Computed values

[r2SCAN+rVV10] amorphous Si₃N₄ surface with 4.3 NH₂ nm⁻² and 4.3 NH nm⁻², reaction N-H* + Mo(NMe2)4 → N-Mo(NMe2)3* + HNMe2 (Mo(NMe2)4 = tetrakis(dimethylamido)molybdenum) at a full inhibitor layer of acetic acid (bound by AcOH + NH2* → C2H3O2* + NH3; 4.3 per nm²), 1.16 nm² cell (remark: not checked against measurements; its edge-sharing tetrahedra may be unusually reactive; its electronic state is in doubt; one patch of a glass that a learned potential made; the slab has a lower form): energy of the adsorbed products relative to the separated reactants = 0.57 eV, E(separated products) − E(separated reactants) = 0.29 eV